crystal	system	method	remark	result
rutile TiO2 with 1 Ti replaced by Al and 1 by Ta in a supercell of 8 formula units	lowest-energy site configuration examined, film of (110) orientation biaxially strained to +2%, P1 space group, axes as in ideal rutile with b ≥ a	r2SCAN+rVV10	not checked against measurements; for one orientation of the dopants	a-axis length 4.605 angstrom; b lattice parameter 4.606 angstrom; unit-cell dimension c 3.016 angstrom; cell volume per formula unit 31.97 Å³; maximum deviation of the cell angles from 90° 2.0 degrees
rock salt Ga0.75Sc0.25N with In on 12.5% of the cation sites	stress-free, one quasi-random Ga30Sc12In6N48 cell	r2SCAN+rVV10	not checked against measurements	cell length a 4.350 angstrom
Pca2₁ Hf0.5Zr0.5O2 with Y on 6.25% and Ta on 6.25% of the cation sites	fully relaxed, single Hf14Zr14Y2Ta2O64 SQS	HSE06	not checked against measurements	cell length a 5.262 angstrom; unit-cell parameter b 5.055 angstrom; cell length c 5.082 angstrom
cerium-doped HfO2 in the polar Pca2_1 phase, Ce on 6.25% of cation sites	(111) film, biaxial strain ε = -1%, one quasi-random cation arrangement in a Hf30Ce2O64 cell	r2SCAN+rVV10	not checked against measurements	cell length a 5.224 angstrom; unit-cell parameter b 5.032 angstrom; cell length c 5.061 angstrom
GaN with 8.33% cation-site Sc doping in the layered-hexagonal (h-BN-type) phase, layers held planar	fully relaxed, single Ga44Sc4N48 SQS	r2SCAN	-	cell length a 3.340 angstrom; cell length c 4.695 angstrom
Lu-doped rocksalt GaN with 16.7% of the cation sites substituted	fully relaxed, single Ga40Lu8N48 SQS	LDA	not checked against measurements	cell length a 4.286 angstrom
zinc blende Ga0.75Sc0.25N with Y on 8.33% of the cation sites	stress-free, one quasi-random Ga32Sc12Y4N48 cell	PBEsol	not checked against measurements	cell length a 4.645 angstrom
CaZrO3 crystallized in a perovskite lattice	coherently strained (001) film, biaxial ε_∥ = -1%, P21/m symmetry, referred to pseudocubic axes with b ≥ a	r2SCAN+rVV10	not checked against measurements	a-axis length 3.959 angstrom; b lattice parameter 3.959 angstrom; unit-cell dimension c 4.030 angstrom; cell volume per formula unit 63.14 Å³; mean interoctahedral B–X–B bond angle 144.5 degrees; maximum deviation of the cell angles from 90° 2.0 degrees
wurtzite AlN with 4.17% La on the cation sublattice	fully relaxed, single Al46La2N48 SQS	r2SCAN+rVV10	not checked against measurements	cell length a 3.138 angstrom; cell length c 5.030 angstrom
8-formula-unit SrTiO3 perovskite supercell with 7 Ca substituted for Sr	stress-free crystal modeled by one SQS with Pm symmetry, pseudocubic lattice constants a ≤ b ≤ c	r2SCAN+rVV10	not checked against measurements	a-axis length 3.815 angstrom; b lattice parameter 3.824 angstrom; unit-cell dimension c 3.826 angstrom; cell volume per formula unit 55.82 Å³; mean interoctahedral B–X–B bond angle 156.0 degrees; maximum deviation of the cell angles from 90° 0.7 degrees
polar orthorhombic (space group No. 29) ZrO2 with Si on 6.25% of cation sites and uncompensated V_O on 3.12% of the O sublattice	fully relaxed, single Zr30Si2O62 SQS	r2SCAN	not checked against measurements	cell length a 5.283 angstrom; unit-cell parameter b 5.051 angstrom; cell length c 5.062 angstrom
zincblende Al0.67Sc0.33N with 12.5% La cation substitution	fully relaxed, single Al26Sc16La6N48 SQS	r2SCAN	not checked against measurements	cell length a 4.679 angstrom